DFT results

compound	symmetry	case	theory	remark	result
SiH3N(CH3)2 adsorbed on Si-terminated Mo3Si(110) precovered with 8.9 Si per nm²	-	1.35 nm² cell	rev-vdW-DF2	this method missed its lab check on clean surfaces; it binds differently on the clean surface	adsorption energy difference from the bare surface (positive if weaker) 1.33 eV
amorphous SiO2 on an amorphous InGaZnO4 substrate	-	Ga atom (bonded to 4 O at 1.80 to 1.88 Å; bonded to the added O; 2.9 Å into the amorphous InGaZnO4 from the interface) at interstitial O (charge 0; 1.7 Å into the amorphous InGaZnO4 from the interface) in a stack	r2SCAN ΔSCF on HSE06 geometries	atoms' shifts narrowly missed their lab check; one small model of the interface	core-level shift (CLS) of Ga 2p from its mean binding energy inside the pristine (defect-free) amorphous InGaZnO4 -0.09 eV
CuI* decomposition into Cu* + I* on aluminum-terminated θ-CuAl2(001) with 6.2 C2H5 per nm² already adsorbed	-	1.46 nm² cell	r2SCAN+rVV10//rev-vdW-DF2	the same calculation in rev-vdW-DF2 missed its lab check on clean surfaces' barriers; the surface itself rearranges; the layer rearranges into a lower form than its reference; an adsorbed atom has sunk below the surface; the layer has a lower arrangement that the search missed; the barrier may be too high, as the path starts above the reactants' lowest state; the saddle has no imaginary mode on a rigid slab	reverse activation barrier from the separately adsorbed products 0.93 eV
Pb adatom on free-standing 1L 1H-MoTe2 with one V_Mo point defect	-	-	HSE06+rVV10 on r2SCAN+rVV10 geometries	not checked against measurements; leaving the opening costs more	activation energy for penetration of the sheet from its lowest-energy site 1.71 eV
gas-phase conversion of VOCl3 to VO(HCOO)Cl2 via protonolysis by HCOOH with release of HCl	-	-	transition-state theory with Eckart tunneling on PW6B95-D3(BJ)//ωB97X-D3(BJ)	the same calculation in ωB97M-V missed its lab check on rates	common logarithm of the high-pressure limiting rate coefficient in cm³ molecule⁻¹ s⁻¹ at 100 °C -19.3; common logarithm of the high-pressure limiting rate coefficient in cm³ molecule⁻¹ s⁻¹ at 200 °C -18.3; common logarithm of the high-pressure limiting rate coefficient in cm³ molecule⁻¹ s⁻¹ at 300 °C -17.6; common logarithm of the high-pressure limiting rate coefficient in cm³ molecule⁻¹ s⁻¹ at 400 °C -17.1
N diffusion along the Σ3 (112)[1-10] symmetric tilt grain boundary in fcc Cu	-	-	RPBE	the same calculation in r2SCAN missed its lab check	migration activation energy E_m of the N interstitial along [1-10] 0.32 eV
GaN(0001), with three F for every four top Ga atoms, after replacing 3.8 N per nm² by 3 F each	-	reaction N(surface) + 3 HF(g) → 3 F(surface) + NH3(g), 1.05 nm² cell	HSE06//r2SCAN+rVV10	not checked against measurements; a rebuilt layer, which a real surface needn't reach; the polar slab has an unscreened field	mean energy of reaction for building up this coverage from zero -2.23 eV; mean ΔE_rxn from 2.9 nm⁻² up to this coverage -1.83 eV
a-InGaZnO (In:Ga:Zn = 5:1:6)	-	Zn atom (bonded to 4 O; 3.65 Å from the defect) at an O vacancy with one H 2.7 Å away (charge -1; as H on metal; the missing O was bonded to 1 In, 1 Ga and 1 Zn; the metals nearest to the vacant site are Ga at 1.6 Å, Zn at 1.7 Å, In at 2.3 Å, Zn at 3.2 Å and Zn at 3.7 Å)	r²SCAN	such values missed their lab check; a learned potential made the glass; it may ionize in a larger cell; metals trap two of the electrons, and in HSE06 such forms are almost never as stable as charge +1	zinc-67 quadrupolar coupling C_Q -16.6 MHz; electric-field-gradient (EFG) asymmetry η 0.57
V_N near the SiO2/GaN interface on the polar faces of GaN	-	5.9 Å into the GaN from interface 2, the N face, (000-1), of GaN against SiO2, at a site bonded to 4 Ga	HSE06	one site in one model; a metastable level; this method missed its lab check	+2/+1 trap level above the GaN valence band edge 0.45 eV; CTL (+2/+1) depth below the GaN CBM 2.76 eV; E(+2/+1) − E_V, with E_V of amorphous SiO2 1.53 eV; E_CBM(a-SiO2) − ε(+2/+1) 5.94 eV
a-Ga-Zn-O (cation ratio Ga:Zn = 1:5)	-	Zn atom (bonded to 4 O; 3.87 Å from the defect) at an O vacancy (charge 0; the missing O was bonded to 4 Zn; nearest metals Zn at 1.5 Å, Zn at 1.7 Å, Zn at 2.4 Å, Zn at 2.9 Å and Zn at 3.0 Å)	r²SCAN	not checked against measurements; a learned potential made the glass; includes a lasting rearrangement of the glass; with the core hole its sign may differ	initial-state ΔBE(Zn 1s) vs. the Zn mean in the defect-free film 0.40 eV; defect-induced initial-state shift in the Zn 1s binding energy of the same atom 0.10 eV
gas-phase dissociative electron attachment e⁻ + WCl4(OiPr)2 → WCl4(OiPr)⁻ + OiPr	-	-	r2SCAN-D4//ωB97X-D3(BJ)	not checked against measurements	E_th (thermochemical, 0 K) 0.63 eV
clean Pt(111) single-crystal surface	-	ordered monolayer of the phosphonic acid C12H27O3P (R-PO(OH)2 → RPO3* + H2, R = dodecyl), 5 molecules per nm², 1 per cell	optB88-vdW on rev-vdW-DF2 geometries	not checked against measurements	reaction energy per molecule relative to the uncoated surface and gas-phase molecules (negative = favorable) -1.18 eV
gas-phase insertion MoH2(EtCp)2 + SiF2 → MoH(SiHF2)(EtCp)2	-	-	r2SCAN-D4//ωB97X-D3(BJ)	the same calculation in ωB97M-V missed its lab check on activation energies; part of the path wasn't followed, so the barrier may be higher	enthalpy change from the separated reactants to the singlet activated complex at 298 K -1.1 kJ/mol
tetragonal STO	No. 140	Mn substituting for Ti, charge 0, spin 3/2, about C1 symmetry, nucleus: O with 1 Ti at 1.91 Å, 1 Mn at 1.96 Å and 3 Sr at 2.68 to 2.77 Å, 1.96 Å from the atom with the most spin	r2SCAN on HSE06 geometries	some of the distortion may be the host's own; its structure isn't quite that of the measured centre; in a test radical the isotropic part was over 25% off the all-electron value	isotropic hyperfine parameter a for ¹⁷O -0.67 MHz; ¹⁷O anisotropic HFCC A_aniso (A∥ = A_iso + 2A_aniso) 1.48 MHz
hafnium silicate	No. 141	Si-on-Hf antisite defect, net spin 2 μB at charge +2 and 1 μB at charge +1	DD-r2SCAN	the same atoms are lower as another defect; a real capture probably passes through an excited state; the carrier moves to other atoms on the way, and a lower barrier may exist; such barriers missed their lab check, and real ones can be far lower	classical hole trapping barrier from configuration-coordinate potential energy curves, defect charge +1 before capture 0.00 eV; Marcus barrier for hole capture in charge state +1 0.00 eV
the reaction IrCl(CO)3* + H* → Ir(CO)3* + HCl* on Si-terminated IrSi(011) (axes b < a < c) precovered with 10.2 H per nm²	-	1.57 nm² cell	RPBE//rev-vdW-DF2	the layer rearranges into a higher form than its reference, and a lower one may exist; only an estimate, as no saddle converged	E_a relative to separately adsorbed reactants 1.38 eV; transition-state energy relative to that on the clean surface, both referenced to the gas phase 1.37 eV